Simulation summary

Formula	Symmetry	Case	Functional	Remark	Result
V2W3CN4	Amm2	nitrogen-site phosphorus (P_N) (site 3 of 4), 1 out of 20	DFT-PBEsol	-	density of states within about 0.4 eV of the Fermi energy 0.370 states/eV per atom
Si5C	P2/m	neutral Si vacancy (site 3 of 5), 24-atom cell	GFN1-xTB (tight binding)	-	density of states within about 0.4 eV of the Fermi energy 0.270 states/eV per atom
ZrNb3Fe4P4	Pm	-	mBEEF	-	density of states within about 0.4 eV of the Fermi energy 0.479 states/eV per atom; energy of mixing ΔE_mix (reference states: ZrFeP and NbFeP, both in space group Pnma) 2.326 meV atom⁻¹
η-Mn3N2	I4/mmm	As substituting for Mn (5-fold site), 1 in 24	optB88-vdW	-	density of states within about 0.4 eV of the Fermi energy 0.551 states/eV per atom; electron spin polarization in an energy window around EF 7.01 %; net magnetic moment of the simulation cell (spin only) 3.049 μB; largest local spin magnetic moment μ_spin 3.243 μB
famatinite-type Cu3AsSe4	-	selenium-site bismuth (BiSe), 1 out of 16	DFT-PBEsol	-	density of states within about 0.4 eV of the Fermi energy 0.400 states/eV per atom
Zr2V3Cr	R-3m	Na substituting for Zr, 1 in 8	DFT-PBEsol	-	density of states within about 0.4 eV of the Fermi energy 1.420 states/eV per atom
Au5Ag4In2	Pbam	-	DFT-r2SCAN	-	density of states within about 0.4 eV of the Fermi energy 0.261 states/eV per atom
TiMoAl4	I-4m2	neutral molybdenum vacancy (VMo), 48-atom host supercell	DFT-HSE06	-	density of states within about 0.4 eV of the Fermi energy 0.393 states/eV per atom
AuNiBi	F-43m	-	OFR2	-	density of states within about 0.4 eV of the Fermi energy 0.502 states/eV per atom
V8GaC4	P-1	neutral carbon vacancy (Vac_C) (site 1 of 2), 26-atom host supercell	DFT-PBEsol	-	density of states within about 0.4 eV of the Fermi energy 0.789 states/eV per atom
Ba2ScP2	C2/c	phosphorus-site carbon (CP), 1 out of 12	DFT-HSE06	-	density of states within about 0.4 eV of the Fermi energy 0.492 states/eV per atom
Ca3LaTi4O12	Pm	-	r²SCAN+D3(BJ)-ATM	-	density of states within about 0.4 eV of the Fermi energy 0.214 states/eV per atom
Sr2Pt4GaAl3	P-4m2	neutral platinum-on-aluminum antisite defect (PtAl) (4-fold site), 30-atom host supercell	DFT-HSE06	-	density of states within about 0.4 eV of the Fermi energy 0.358 states/eV per atom
LiIrF6	R-3	lithium-site calcium (CaLi), 1 out of 4	r²SCAN+D3(BJ)	doubtful: the run may have ended in a false, metastable or unconverged electronic or spin state	density of states within about 0.4 eV of the Fermi energy 0.340 states/eV per atom; electron spin polarization in an energy window around EF -98.10 %
Sn3Si5C6Ge2	P1	-	DFT (LDA)	-	density of states within about 0.4 eV of the Fermi energy 0.128 states/eV per atom
Ca4AuGa3	Pmm2	-	GAM	-	density of states within about 0.4 eV of the Fermi energy 0.674 states/eV per atom
MgTiIrRh	F-43m	-	rev-vdW-DF2	-	density of states within about 0.4 eV of the Fermi energy 0.273 states/eV per atom
CoCuSn4	P4/mmm	copper-site nickel (NiCu), 1 out of 4	DFT-HSE06	-	density of states within about 0.4 eV of the Fermi energy 0.332 states/eV per atom
Ti2TaCo3	P4/mmm	Mg substituting for Ti, 1 in 8	DFT-HSE06	doubtful: the cells may be in different spin or electronic states, so their differences needn't come from the stated change	density of states within about 0.4 eV of the Fermi energy 0.359 states/eV per atom; electron spin polarization in an energy window around EF 49.38 %; net magnetic moment of the simulation cell (spin only) 13.56 μB; largest local spin magnetic moment μ_spin 1.683 μB
Ge3Si3C4	Imm2	P substituting for Ge (site 1 of 3), 1 in 15	r²SCAN+rVV10+SOC	-	density of states within about 0.4 eV of the Fermi energy 0.153 states/eV per atom
Ti4TaAl2C3	R3m	S substituting for C (site 3 of 3), 1 in 12	DFT-HSE06	-	density of states within about 0.4 eV of the Fermi energy 0.275 states/eV per atom
MgZrAuAg	F-43m	-	DFT-PBEsol	-	density of states within about 0.4 eV of the Fermi energy 0.477 states/eV per atom
NiAl7	Fm-3m	-	DFT-HSE06	doubtful	density of states within about 0.4 eV of the Fermi energy 0.384 states/eV per atom
Ni6GeTe2	I4mm	tellurium-site selenium (SeTe) (8-fold site), 1 out of 8	r²SCAN+SOC	-	density of states within about 0.4 eV of the Fermi energy 0.649 states/eV per atom